First-principles data

Al2Pt3Zr [P63/mmc] by r²SCAN -> bulk modulus 189 GPa